Computed values

TiTa2C3(010) (space group Immm) | DFT-r2SCAN | surface formation energy: 1.8 J m⁻²
AgZn2BO4 (space group I-42m) | ensemble Monte Carlo (on r2SCAN's valleys corrected by HSE06) | Monte Carlo electron mobility along the field: 200 cm²/Vs | average electron energy at 100 kV/cm: 0.059 eV | average electron transit velocity for the first 50 nm traveled in a 100 kV/cm field: 1.04 10⁷ cm/s | electron drift velocity v_d at E = 100 kV/cm: 1.11 10⁷ cm/s
Ra3ZnO4 (space group R-3c) | DFT-r2SCAN | volume: 20 Å^3/atom
Sr2SbCl (space group I4_1/amd) | DFT-r2SCAN | volume: 35 Å^3/atom
NiRhSn4 (space group P4/mmm) | DFT-r2SCAN | shear modulus G: 40 GPa | Young's modulus: 105 GPa
chalcopyrite BeSiAs2 (space group I-42d) | Boltzmann equation in r2SCAN | wave-like tunneling fraction of the lattice thermal conductivity at room temperature calculated with r2SCAN: 0.36 % | κ_ph anisotropy ratio (max/min, 300 K, r2SCAN-BTE): 1.01 | lattice contribution to the thermal conductivity along the least conducting axis at room temperature, calculated by solving the BTE with the r²SCAN functional: 122.68 W/(m·K) | mean phonon Γ/ω (r2SCAN, 300 K): 0.2 % | direction-averaged lattice contribution to the thermal conductivity at room temperature from Boltzmann transport theory at the r2SCAN level: 123.29 W/(m·K)
ordered WTe0.5S1.5 (space group P3m1) | Boltzmann equation in r2SCAN+rVV10 | off-diagonal share of the lattice thermal conductivity at room temperature from r2SCAN Boltzmann transport: 0.05 % | κ_ph anisotropy ratio (max/min, 300 K, r2SCAN-BTE): 71.33 | κ_lat along the lowest-conductivity axis (T = 300 K, r2SCAN+rVV10): 1.27 W/(m·K) | average frequency-normalised phonon broadening at room temperature from r2SCAN including dispersion interactions: 0.2 % | direction-averaged lattice contribution to the thermal conductivity at room temperature from Boltzmann transport theory at the r2SCAN level: 60.66 W/(m·K)
K2ZnSnTe4 (space group I-42m) | DFT-r2SCAN | shear modulus G: 12 GPa | Young's modulus: 30 GPa